Calculated properties

1. HfZr2IrAg2Al3 (space group Amm2, no. 38): r²SCAN reflectivity at 450 nm 48 %, reflectivity at 550 nm 46 %, reflectivity at 633 nm 48 %, reflectivity at 650 nm 50 %
2. intermetallic AgZn8Ga2 (space group C2/m, no. 12): r²SCAN reflectivity at 450 nm 78 %, reflectivity at 550 nm 81 %, reflectivity at 633 nm 82 %, reflectivity at 650 nm 82 %
3. intermetallic PdPtZn (space group Cmmm, no. 65): r²SCAN reflectivity at 450 nm 54 %, reflectivity at 550 nm 58 %, reflectivity at 633 nm 61 %, reflectivity at 650 nm 62 %
4. barium indium silicide (Ba2InSi) (space group Amm2, no. 38): r²SCAN reflectivity at 450 nm 46 %, reflectivity at 550 nm 42 %, reflectivity at 633 nm 42 %, reflectivity at 650 nm 41 %
5. Sc4InSiC2 (space group P-6m2, no. 187): r²SCAN reflectivity at 450 nm 40 %, reflectivity at 550 nm 52 %, reflectivity at 633 nm 57 %, reflectivity at 650 nm 57 %
6. La2NiGeN (space group P21/m, no. 11): r²SCAN reflectivity at 450 nm 36 %, reflectivity at 550 nm 39 %, reflectivity at 633 nm 38 %, reflectivity at 650 nm 38 %
7. intermetallic La2Ir3ZnAl4 (space group P-4m2, no. 115): r²SCAN reflectivity at 450 nm 56 %, reflectivity at 550 nm 53 %, reflectivity at 633 nm 54 %, reflectivity at 650 nm 56 %
8. Ca4AsP2 (space group I-42d): r²SCAN reflectivity at 450 nm 32 %, reflectivity at 550 nm 20 %, reflectivity at 633 nm 14 %, reflectivity at 650 nm 13 %
9. TbFe4Al8 (space group I4/mmm): r²SCAN reflectivity at 450 nm 47 %, reflectivity at 550 nm 47 %, reflectivity at 633 nm 52 %, reflectivity at 650 nm 53 %
10. lanthanum cobalt carbide (LaCo2C2) (space group I4/mmm, no. 139): r²SCAN reflectivity at 450 nm 48 %, reflectivity at 550 nm 53 %, reflectivity at 633 nm 54 %, reflectivity at 650 nm 55 %
11. calcium nickel germanide (CaNiGe) (space group P21/c, no. 14): r²SCAN reflectivity at 450 nm 49 %, reflectivity at 550 nm 51 %, reflectivity at 633 nm 54 %, reflectivity at 650 nm 54 %
12. intermetallic YPdSn (space group Pnma, no. 62): r²SCAN reflectivity at 450 nm 38 %, reflectivity at 550 nm 43 %, reflectivity at 633 nm 49 %, reflectivity at 650 nm 50 %
13. calcium rhodium silicide (CaRh2Si2) (space group I4/mmm, no. 139): r²SCAN reflectivity at 450 nm 40 %, reflectivity at 550 nm 50 %, reflectivity at 633 nm 52 %, reflectivity at 650 nm 54 %
14. intermetallic LaYNiCu (space group Amm2, no. 38): r²SCAN reflectivity at 450 nm 52 %, reflectivity at 550 nm 56 %, reflectivity at 633 nm 56 %, reflectivity at 650 nm 56 %
15. intermetallic CaCu6Ga2 (space group P4/mmm, no. 123): r²SCAN reflectivity at 450 nm 61 %, reflectivity at 550 nm 70 %, reflectivity at 633 nm 73 %, reflectivity at 650 nm 74 %
16. intermetallic BaAuBi (space group P63/mmc, no. 194): r²SCAN+rVV10 reflectivity at 450 nm 42 %, reflectivity at 550 nm 51 %, reflectivity at 633 nm 55 %, reflectivity at 650 nm 55 %
17. Nb2Pd8Pt (space group C2/m): r²SCAN reflectivity at 450 nm 64 %, reflectivity at 550 nm 61 %, reflectivity at 633 nm 61 %, reflectivity at 650 nm 61 %
18. Zr3SbS8 (space group R-3m): r²SCAN+rVV10 reflectivity at 450 nm 30 %, reflectivity at 550 nm 34 %, reflectivity at 633 nm 32 %, reflectivity at 650 nm 32 %
19. intermetallic TiWRh6 (space group P4/mmm, no. 123): r²SCAN reflectivity at 450 nm 72 %, reflectivity at 550 nm 66 %, reflectivity at 633 nm 67 %, reflectivity at 650 nm 67 %
20. Sr2YPt4Sn3 (space group P-4m2): r²SCAN reflectivity at 450 nm 41 %, reflectivity at 550 nm 49 %, reflectivity at 633 nm 49 %, reflectivity at 650 nm 48 %
21. intermetallic Ni2Zn2Al (space group Imma, no. 74): r²SCAN reflectivity at 450 nm 38 %, reflectivity at 550 nm 48 %, reflectivity at 633 nm 56 %, reflectivity at 650 nm 58 %
22. yttrium gallium carbide (Y3GaC) (space group Pm-3m, no. 221): r²SCAN reflectivity at 450 nm 54 %, reflectivity at 550 nm 45 %, reflectivity at 633 nm 45 %, reflectivity at 650 nm 46 %
23. Ni5Cu2SiB2 (space group P4/mbm, no. 127): r²SCAN reflectivity at 450 nm 46 %, reflectivity at 550 nm 54 %, reflectivity at 633 nm 64 %, reflectivity at 650 nm 65 %
24. intermetallic CrAl3 (space group Pm-3m, no. 221): r²SCAN reflectivity at 450 nm 58 %, reflectivity at 550 nm 61 %, reflectivity at 633 nm 55 %, reflectivity at 650 nm 56 %